Simulation summary

monoclinic Sn₂Cd₂As₃P in C2, at 300 K / r2SCAN+rVV10 / lattice thermal conductivity along the a axis within a single 100 nm grain: 3.1 W/m·K / lattice contribution to the thermal conductivity along b within one grain of size 100 nm: 3.3 W/m·K / intragrain lattice thermal conductivity along c for a grain size of 100 nm: 3.1 W/m·K
rhombohedral Sn₃Se₄ in R3̄m, at 300 K / r2SCAN+rVV10 (remark: metallic, and in good metals electrons carry most of the heat; the lattice part leaves out scattering by electrons, so may be too high) / lattice thermal conductivity along the a axis within a single 100 nm grain: 2.0 W/m·K / lattice contribution to the thermal conductivity along b within one grain of size 100 nm: 2.0 W/m·K / intragrain lattice thermal conductivity along c for a grain size of 100 nm: 0.32 W/m·K
monoclinic MgCu₂SiSeS₃ in Cm, at 600 K / r2SCAN / lattice thermal conductivity along the a axis within a single 100 nm grain: 1.5 W/m·K / lattice contribution to the thermal conductivity along b within one grain of size 100 nm: 1.8 W/m·K / intragrain lattice thermal conductivity along c for a grain size of 100 nm: 1.4 W/m·K
langasite-type BNGS, at 300 K / r2SCAN / lattice thermal conductivity along the a axis within a single 100 nm grain: 1.7 W/m·K / lattice contribution to the thermal conductivity along b within one grain of size 100 nm: 1.7 W/m·K / intragrain lattice thermal conductivity along c for a grain size of 100 nm: 2.6 W/m·K
monoclinic ZnMnTiP₃O₁₂ in Cc, at 300 K / r2SCAN+U / lattice thermal conductivity along the a axis within a single 100 nm grain: 1.1 W/m·K / lattice contribution to the thermal conductivity along b within one grain of size 100 nm: 1.3 W/m·K / intragrain lattice thermal conductivity along c for a grain size of 100 nm: 0.99 W/m·K
Ba2TaAs3 in Cmcm, at 300 K / r2SCAN+rVV10 (remark: metallic, and in good metals electrons carry most of the heat; the lattice part leaves out scattering by electrons, so may be too high) / lattice thermal conductivity along the a axis within a single 100 nm grain: 1.5 W/m·K / lattice contribution to the thermal conductivity along b within one grain of size 100 nm: 1.5 W/m·K / intragrain lattice thermal conductivity along c for a grain size of 100 nm: 2.6 W/m·K
Mg5CdO6 in C2/m, at 300 K / r2SCAN / lattice thermal conductivity along the a axis within a single 100 nm grain: 5.9 W/m·K / lattice contribution to the thermal conductivity along b within one grain of size 100 nm: 4.9 W/m·K / intragrain lattice thermal conductivity along c for a grain size of 100 nm: 6.3 W/m·K
orthorhombic rubidium tetrathiotungstate in Pnma, at 300 K / r2SCAN+rVV10 / lattice thermal conductivity along the a axis within a single 100 nm grain: 0.36 W/m·K / lattice contribution to the thermal conductivity along b within one grain of size 100 nm: 0.48 W/m·K / intragrain lattice thermal conductivity along c for a grain size of 100 nm: 0.31 W/m·K